First-principles data

Q: What does rev-vdW-DF2//r2SCAN+rVV10 give for (benzene)(1,3-cyclohexadiene)ruthenium adsorbed on a full inhibitor layer of (dimethylamino)trimethylsilane (bound by SiMe3(NMe2) → SiC5H14N* + ½ H2; 1.9 per nm²) on bare (0001) face of ruthenium (cell footprint 1.57 nm²) (remark: not checked against measurements)?
A: The molecular adsorption energy (negative if bound) is -0.54 eV.

Q: What does PBEsol on r2SCAN+rVV10 geometries give for a rock-salt MgO supercell with 1 of its 16 Mg atoms replaced by Be ((111) layer biaxially strained by 0%, R3m space group, pseudocubic axes a, b, c sorted from shortest to longest) (remark: this method missed its lab check)?
A: The optical permittivity along a is 3.18, the optical permittivity along b is 3.18 and the optical permittivity along c is 3.18.

Task: estimate the LAK on r2SCAN geometries result for an O atom (bonded to 1 In and 3 Zn; 3.20 Å from the defect) at an O vacancy holding one H (charge +1; as H on metal; the missing O was bonded to 1 Ga and 2 Zn; nearest metals Ga at 1.8 Å, Zn at 2.0 Å, Zn at 2.5 Å, Zn at 3.5 Å and Zn at 3.7 Å) in amorphous In-Ga-Zn oxide (In:Ga:Zn = 1:1:2) (remark: such values missed their lab check; a learned potential made the glass).
Answer: quadrupole coupling C_Q of ¹⁷O 1.52 MHz

Task: estimate the transition-state theory on optB88-vdW//r2SCAN+rVV10 result for (1-ethyl-1,4-cyclohexadiene)(ethylbenzene)ruthenium adsorbed on a full inhibitor layer of trimethoxy(propyl)silane (bound by Si(nPr)(OMe)3 → SiC5H13O2* + CH3O*; 1.7 per nm²), less one molecule per cell, on bare TiN(100) slab (1.78 nm² supercell, gas pressure 10 Pa) (remark: not checked against measurements; with estimated vibrations).
Answer: log10 of the equilibrium fractional coverage by the intact molecule, ignoring reactions (250 °C) -3.1

Q: What does DD-RSH-CAM give for a nickel interstitial (Ni$_{\mathrm{i}}$) in zinc blende GeSi (space group F$\bar{4}$3m)?
A: The distance from the Ni atom to its nearest neighbour, Si (charge +1) is 2.35 Å and the distance from the Ni atom to its nearest neighbour, Si (charge 0) is 2.29 Å.

Q: What does r2SCAN+rVV10 give for AlN in the flat-layer P6_3/mmc-type hexagonal structure (planarity imposed), 16.7% of cation sites occupied by Sc (no applied stress, one SQS realization with cell contents Al$_{40}$Sc$_{8}$N$_{48}$)?
A: The volume per cation site is 20.58 Å³ and the c/a ratio is 1.254.

Q: What does ωB97M-V//ωB97X-D3(BJ) give for gaseous La(iPrCp)2 (name: bis(isopropylcyclopentadienyl)lanthanum) (remark: not checked against measurements)?
A: The vertical ionization energy is 4.33 eV and the adiabatic ionization energy (the cation is rearranged) is 4.03 eV.

Q: What does transition-state theory on ωB97M-V//r2SCAN+rVV10 give for the reaction Ge2H6 → GeH2(GeH3)* + H* (opening one of the surface's Si-O bonds) on dehydrated amorphous SiO$_{2}$ with 1.4 free OH groups per nm² and strained, exposed Si atoms (1.45 nm² supercell, gas pressure 10 Pa) (remark: r2SCAN+rVV10 missed its lab check on sticking probabilities; one patch of a glass that a learned potential made; the product can fall back, so it assumes a further step that takes 1 s; the slab has a lower form)?
A: The log10 of the net rate per site in s⁻¹, ignoring competing reactions (150 °C) is -2.9, the log10 of the net rate per site in s⁻¹, ignoring competing reactions (250 °C) is -3.4, the log10 of the net rate per site in s⁻¹, ignoring competing reactions (350 °C) is -4.8 and the log10 of the net rate per site in s⁻¹, ignoring competing reactions (450 °C) is -5.9.

Task: estimate the a collision-limit estimate on PBE0-D3(BJ) with Lindemann falloff result for the gas-phase reaction AlH(CH3)Cl → AlHCl + CH3 (remark: not checked against measurements).
Answer: log10 of an upper bound on the rate constant in s⁻¹ (300 °C, in 100 Pa of N2) -13.4

Q: What does rev-vdW-DF2 give for *CH$_{3}$F → *CH$_{3}$ + *F on the Al/Rh-terminated RhAl(110) facet (remark: this method missed its lab check)?
A: The activation barrier from the adsorbed reactant is 0.80 eV and the energy of the transition state relative to the gas-phase reactant is 0.54 eV.

Q: What does transition-state theory on ωB97M-V//PBE0-D3(BJ) give for the gas-phase reaction SeH(NEt2) → Se + HNEt2 (remark: not checked against measurements; the products need a change of spin)?
A: The log10 of the high-pressure rate constant in s⁻¹ (200 °C) is -2.3, the log10 of the high-pressure rate constant in s⁻¹ (300 °C) is 0.4 and the log10 of the high-pressure rate constant in s⁻¹ (400 °C) is 2.4.

Q: What does ωB97M-V without VV10//ωB97X-D3(BJ) give for gaseous Zr(NEt2)4 (name: tetrakis(diethylamido)zirconium) (remark: not checked against measurements)?
A: The mean static electronic polarizability is 41.3 Å³.

Task: estimate the B2GP-PLYP-D3(BJ)//ωB97X-D3(BJ) result for gaseous TaEt⁻ (quartet, anion of: ethyltantalum) (remark: the doublet is spin-contaminated, so the true gap may differ much).
Answer: electronic energy of the doublet relative to the quartet 0.41 eV

Task: estimate the optB88-vdW//rev-vdW-DF2 result for the elementary step BH* → B* + H* on Cl/Mo(110) (Cl precoverage 8.9 nm⁻²) (1.12 nm² of surface per periodic cell) (remark: the same calculation in rev-vdW-DF2 missed its lab check on clean surfaces' barriers; the barrier may be too high, as the path starts above the reactants' lowest state; the layer rearranges into a higher form than its reference, and a lower one may exist).
Answer: activation barrier from the adsorbed reactant 1.11 eV and energy of the transition state less that on the clean surface, both relative to the gas 1.33 eV

Task: estimate the ωB97M-V//ωB97X-D3(BJ) result for the gas-phase dissociation HfCpF2⁻ → HfCpF⁻ + F (remark: not checked against measurements).
Answer: dissociation energy at 0 K 6.63 eV

Q: What does r2SCAN + transition-state theory give for H interstitial in amorphous In-Zn-O (In:Zn = 1:1) (sample #2, 162 atoms) (remark: a learned potential made the glass; not checked against measurements)?
A: The ratio of the proton's diffusivity to the deuteron's (at 100 °C) is 3.5, the ratio of the proton's diffusivity to the deuteron's (at 200 °C) is 2.6, the ratio of the proton's diffusivity to the deuteron's (at 300 °C) is 2.1 and the ratio of the proton's diffusivity to the deuteron's (at 400 °C) is 1.9.

Q: What does ωB97M-V//ωB97X-D3(BJ) give for gaseous IBr (name: iodine monobromide)?
A: The change in the cation's energy on relaxing from the neutral's geometry is -0.05 eV and the change in the anion's energy on relaxing from the neutral's geometry is -1.10 eV.

Task: estimate the detailed balance with unit sticking on rev-vdW-DF2 result for CpH adsorbed on Al-terminated θ-CuAl2(001) (remark: this method missed its lab check on binding energies).
Answer: log10 of the desorption rate constant in s⁻¹ (200 °C) 2.3, log10 of the desorption rate constant in s⁻¹ (300 °C) 5.0 and log10 of the desorption rate constant in s⁻¹ (400 °C) 6.9

Task: estimate the r2SCAN+rVV10 result for the reaction Si-N + NH3 → Si-NH2 + H-N of one molecule with one Si-N bond in amorphous SiBCN containing 8 atomic percent hydrogen (modeled as Si$_{28}$B$_{24}$N$_{54}$C$_{8}$H$_{10}$) (at one 1.74 Å bond picked as typical, with the attacked Si bonded to 4 N, and the leaving N to 1 B and 2 Si at angles of 116° and 121° to the bond, at the transition state) (remark: the glass is a bond-switching model; other bonds change too; the attacked bond doesn't fully break).
Answer: Bader charge of the attacked Si 3.11 e, Bader charge of the leaving N -2.13 e, Bader charge of the molecule's N -1.49 e and Bader charge of the transferred H 0.49 e

Q: What does HSE give for a substitutional niobium impurity at the gallium site (Nb$_{\mathrm{Ga}}$) in zinc blende GaAs (atoms exchanged with reservoirs of the pure elements) (remark: a hybrid suits this metal reservoir poorly; not checked against measurements)?
A: The formation energy with Fermi level in mid gap is 1.76 eV, the most stable charge with Fermi level in mid gap is 0.00 e, the formation energy with Fermi level at valence band top (charge +1) is 1.49 eV and the formation energy with Fermi level at valence band top (charge 0) is 1.76 eV.

Task: estimate the r²SCAN result for an O atom (bonded to 2 Ga and 1 Zn; 3.81 Å from the defect) at interstitial H (charge -1; as a hydroxyl; nearest metals Zn at 2.3 Å, In at 2.5 Å, Zn at 2.5 Å, In at 2.6 Å and Ga at 2.7 Å) in amorphous In-Ga-Zn oxide (In:Ga:Zn = 2:1:2) (remark: not checked against measurements; a learned potential made the glass; it may ionize in a larger cell; metals trap two of the electrons, and in HSE06 such forms are almost never as stable as charge +1; includes a lasting rearrangement of the glass; without the cell's charged background, about 0.2 eV higher per unit of positive charge; with the core hole its sign may differ).
Answer: initial-state O 1s binding-energy shift (relative to its element's mean in the defect-free film) 0.18 eV and initial-state O 1s binding-energy shift (relative to the same atom without the defect) 0.27 eV

Task: estimate the r²SCAN result for an In atom (neighbours O at 2.14, 2.16, 2.16, 2.18 and 2.24 Å; nearest metal Ga at 3.12 Å; 2.05 Å from the defect) at an O vacancy (charge +2; the missing O was bonded to 2 In and 1 Ga; nearest metals In at 2.0 Å, In at 2.4 Å, Ga at 2.6 Å, Ga at 3.0 Å and Ga at 3.4 Å) in amorphous In-Ga-Zn-O (In:Ga:Zn = 3:2:1) (remark: such values missed their lab check, which had only other elements; a learned potential made the glass).
Answer: quadrupole coupling C_Q of ¹¹⁵In 191 MHz and field-gradient asymmetry η 0.43

Task: estimate the r2SCAN-D4//PBE0-D3(BJ) result for the gas-phase reaction Mo(PhEt)(CO)3 → Mo(PhEt)(CO)2 + CO (PhEt: ethylbenzene) (remark: this method missed its lab check).
Answer: bond dissociation enthalpy at 298 K 244.1 kJ/mol

Q: What does HSE give for a hydrogen interstitial adjacent to an oxygen vacancy (H$_{\mathrm{i}}$–V$_{\mathrm{O}}$) in sinoite (Si$_{2}$N$_{2}$O) (charge -2, spin 1/2, about C1 symmetry, nucleus: N with 3 Si at 1.70 to 1.83 Å, 3.46 Å from the atom with the most spin)?
A: The isotropic ¹⁴N hyperfine coupling a is 41.3 MHz, the axial ¹⁴N hyperfine coupling b (A∥ = a + 2b) is 1.77 MHz, the quadrupole coupling eQVzz/h of ¹⁴N is -2.13 MHz, the field-gradient asymmetry η is 0.23, the net spin on the atom (in its Voronoi cell) is 0.055 electrons and the net s spin on the atom (in its PAW sphere) is 0.013 electrons.

Q: What does r²SCAN give for F on O's site next to interstitial H in alpha-Al2O3 (space group R-3c) (in its lowest form at each charge) (remark: not checked against measurements)?
A: The lowest principal value of the elastic dipole (positive if it expands the crystal) (charge -2, Fermi level at the valence band top) is 2.8 eV, the middle principal value of the elastic dipole (positive if it expands the crystal) (charge -2, Fermi level at the valence band top) is 24.2 eV and the highest principal value of the elastic dipole (positive if it expands the crystal) (charge -2, Fermi level at the valence band top) is 45.2 eV.

Q: What does CCSD(T)//PBE0-D3(BJ) give for the gas-phase reaction Lu(OiPr)3 → Lu(OH)(OiPr)2 + propene (remark: not checked against measurements)?
A: The activation enthalpy at 298 K (one step) is 277.8 kJ/mol.

Q: What does HSE give for a substitutional manganese impurity at the lanthanum site (Mn$_{\mathrm{La}}$) in hexagonal La$_{2}$O$_{3}$ (total magnetic moment 1 μB for q = +3 and 2 μB for q = +2) (remark: the spin is unsure; may be a broken-symmetry spin state; the host also self-traps holes; such energies were too low in their lab check)?
A: The vertical photoionization energy (hole release from charge +3) is 1.65 eV.

Task: estimate the DFT-LDA result for rock salt GaN with Y on 50% of the cation sites (stress-free, one quasi-random Ga24Y24N48 cell) (remark: not checked against measurements).
Answer: lattice constant a 4.620 Å

Task: estimate the ωB97M-V//ωB97X-D3(BJ) result for the gas-phase oxidative addition Pt(acac)2 + Si2H6 → Pt(SiH3)2(acac)2 (acac: acetylacetonate) (remark: this method missed its lab check on transition metals' reaction enthalpies).
Answer: reaction enthalpy at 298 K -89.8 kJ/mol, Gibbs energy of reaction at 100 °C and 1 bar -32.9 kJ/mol, Gibbs energy of reaction at 200 °C and 1 bar -16.9 kJ/mol, Gibbs energy of reaction at 300 °C and 1 bar -0.9 kJ/mol and Gibbs energy of reaction at 400 °C and 1 bar 15.0 kJ/mol

Task: estimate the GGA-PBEsol result for zinc-blende-type AlN alloyed with La at a cation fraction of 16.7% (no applied stress, one SQS realization with cell contents Al$_{40}$La$_{8}$N$_{48}$) (remark: the same calculation in HSE06 missed its lab check).
Answer: theoretical band gap (counting any defect levels) 2.21 eV

Q: What does HSE give for Si on Mo's site in a stack of monoclinic HfO2(010) between Mo(110) electrodes with 5.6 more O per nm² (electrode surface layer at interface 1, local coordination 9×Mo + 2×O, areal concentration 9.4×10¹³ cm⁻²) (remark: one site in one model; includes another atom's leaving its site)?
A: The Bader charge of the Si atom is -0.38 e.

Q: What does transition-state theory on HSE06-D3(BJ)//r2SCAN+rVV10 give for the reaction Si2H6(g) + H* → SiH3* + SiH4(g) (exchange with a surface group; the molecule's Si atom gives one of its own H atoms to the leaving group, and takes the surface's) at a surface Si atom on H-terminated Si(001)-(2×1) under +1.5% in-plane strain (cell cross-section 2.44 nm² parallel to the surface) (remark: not checked against measurements)?
A: The log10 of the rate of crossing the barrier in s⁻¹ (from the gas at 1 Torr, per free site, 400 °C) is -8.2, the log10 of the rate of crossing the barrier in s⁻¹ (from the gas at 1 Torr, per free site, 600 °C) is -5.7, the log10 of the rate of crossing the barrier in s⁻¹ (from the gas at 1 Torr, per free site, 800 °C) is -4.1, the log10 of the rate of crossing the barrier in s⁻¹ (from the gas at 1 Torr, per free site, 1000 °C) is -3.0, the log10 of the rate constant of crossing the barrier in s⁻¹ (from the adsorbed state, 400 °C) is -1.4 and the log10 of the rate constant of crossing the barrier in s⁻¹ (from the adsorbed state, 600 °C) is 1.8.